First-principles data

Task: estimate the GGA-PBEsol result for ZrAuAl (#216).
Answer: volume 20.4 Å³ per atom

Task: estimate the SG4 result for BaLiBSe3 (C2/m) (at 6 GPa).
Answer: volume 20.7 Å³ per atom

Task: estimate the r²SCAN result for EuCo2Ge2 (#139).
Answer: volume 16.5 Å³ per atom

Task: estimate the rigid-ion Morse (force field) result for Li2SnO3 (#65).
Answer: volume 10.4 Å³ per atom